| Crystal | Symmetry | System | Functional | Remark | Result |
|---|---|---|---|---|---|
| monoclinic MnFe$_{2}$Ni$_{3}$ | C2/m | (100) facet, film thickness 3.7 Å | r²SCAN+rVV10 | - | near-Fermi-level density of states (DOS, window half-width ≈ 0.2 eV) 0.673 states/eV per atom; DOS spin polarization near E$_{F}$ -55.39 %; largest local magnetic moment (spin contribution) 3.629 μB |
| tetragonal AgHg$_{2}$AlS$_{4}$ | I$\bar{4}$2m | (100) facet, film thickness 11.5 Å | LDA | - | E$_{vac}$ − E$_{VBM}$ 6.32 eV |
| tetragonal SrMg$_{6}$Ge$_{2}$ | P4/mmm | substitutional Ga impurity at the Ge site ($\mathrm{Ga_{Ge}}$), 1 in every 8 substituted | PET-OMat-S (machine-learned potential) | - | substitutional energy 0.22 eV |
| tetragonal Fe$_{2}$CoPd$_{3}$ | P4/mmm | (110) facet, film thickness 5.6 Å | HSE06 | doubtful: the cells may be in different spin or electronic states, so their differences needn't come from the stated change | E$_{vac}$ − E$_{F}$ 4.36 eV |
| LaB7C | P-6m2 | - | HSE12 | - | computed VBM–CBM gap 0.00 eV |
| monoclinic In$_{2}$S$_{2}$Se | C2/c | (001) facet, film thickness 6.0 Å | HSE06 | - | CBM depth below vacuum 4.35 eV |
| orthorhombic Ga$_{5}$N$_{2}$P$_{2}$As | Imm2 | (100) facet, film thickness 5.5 Å | GAM | - | CBM depth below vacuum 4.44 eV |
| orthorhombic cadmium diphosphide (CdP$_{2}$) | Pna2$_{1}$ | substitutional Ni impurity at the Cd site ($\mathrm{Ni_{Cd}}$), 1 in every 8 substituted | r²SCAN | - | substitutional energy 1.00 eV |
| monoclinic W$_{5}$Cr | C2/m | - | r²SCAN | - | heat of formation 0.10 eV atom⁻¹ |
| monoclinic Au$_{4}$InSb$_{3}$ | Cm | - | PET-OMat-S (machine-learned potential) | - | bulk modulus B 74 GPa |
| tetragonal titanium orthosilicate (TiSiO$_{4}$) | P$\bar{4}$2$_{1}$m | neutral native O interstitial ($\mathrm{O_{i}}$), 48-site supercell, all Δμ = 0 relative to the elemental phases | PBEsol | - | defect formation enthalpy ΔH$_{f}$ 1.96 eV |
| Co2Pd2Ni3 | Imm2 | (110) surface, 10.4 Å film | r²SCAN+rVV10 | - | net spin moment 1.00 μB per atom |
| Y$_{3}$PtIn$_{3}$Sn$_{2}$ | - | (10$\bar{1}$0) thin film, thickness t ≈ 13 Å (ordered-cell indices), Si substitution at the outermost Sn sites | HSE12s+SOC | - | near-Fermi-level density of states (DOS, window half-width ≈ 0.2 eV) 0.296 states/eV per atom |
| orthorhombic GdSn$_{2}$ | Cmcm | (010) facet, film thickness 8.1 Å | MACE-MPA-0 (machine-learned potential) | - | E$_{surf}$ 0.89 J m⁻² |
| monoclinic B$_{4}$P$_{2}$AsSb | Cm | - | PBEsol | - | minimum optical phonon frequency ω$_{min}$ at the Γ point (imaginary modes negative) 121.3 cm⁻¹ |
| tetragonal SrLa$_{4}$Te$_{5}$ | I4/mmm | neutral native Sr interstitial ($\mathrm{Sr_{i}}$), 30-site supercell, all Δμ = 0 relative to the elemental phases | PBEsol | - | defect formation enthalpy ΔH$_{f}$ 3.98 eV |
| hexagonal Ag$_{2}$V$_{3}$S$_{6}$Te | P$\bar{6}$2m | - | LDA | - | near-Fermi-level density of states (DOS, window half-width ≈ 0.4 eV) 0.451 states/eV per atom |
| ScPd5As | P4/mmm | - | HSE06 | - | near-Fermi-level density of states (DOS, window half-width ≈ 0.4 eV) 0.184 states/eV per atom |
| cubic calcium fluoride | - | substitutional Bi impurity at the Ca site ($\mathrm{Bi_{Ca}}$), 1 in every 8 substituted | r²SCAN+rVV10 | - | substitutional energy 8.67 eV |
| Mg2Pt4Pd2B | I4/mmm | - | r²SCAN | - | lattice parameter a 5.653 Å; length of lattice vector c 8.234 Å; volumetric mass density 13.29 g/cc; average distance from each atom to its closest neighbor 2.243 Å; shortest nearest-neighbor distance 2.065 Å |
| tetragonal MgSc$_{6}$SnN$_{8}$ | P$\bar{4}$2m | substitutional C impurity at the N site ($\mathrm{C_{N}}$) (next to 1 Mg and 3 Sc), 1 in every 16 substituted | MACE-MPA-0 (machine-learned potential) | - | substitutional energy 4.04 eV |
| NP-LaPdSn | - | substitutional Ba impurity at the La site ($\mathrm{Ba_{La}}$), 1 in every 8 substituted | PBEsol | - | substitutional energy 0.87 eV |
| monoclinic ordered MgTe$_{0.5}$S$_{0.5}$ | Cm | - | LAK | - | heat of formation -1.27 eV atom⁻¹ |
| LiFeW2O8 | C2/c | Ni substituting for Fe, 1 in 4 | r²SCAN | not the ground state | largest local magnetic moment (spin contribution) 4.023 μB |